Calculated properties

PBEsol ΔSCF on r2SCAN+rVV10 geometries run on hydroxylated monoclinic HfO2(-111), with 2.3 terminal OH and 2.3 bridging OH per nm², surface Hf atom (bonded to 6 O, and to N of the adsorbate; 1.7 Å below the adsorbate-free surface's top heavy atom) beside the adsorbed product of the step O-Hf(NEtMe)3* + H2O → O-Hf(NEtMe)2(OH)* + HNEtMe (earlier: Hf(NEtMe)4 binds at O-H and loses NEtMe as HNEtMe), coverage 0.76 per nm² (remark: its lab check passed, but had no case like this; its calibration, in a metal, may not carry over; the product may have lower forms; less sure for a transition metal in a compound) finished: BE(Hf 4f7/2) relative to E_vac of the surface prior to adsorption (single-line experimental calibration) = 21.02 eV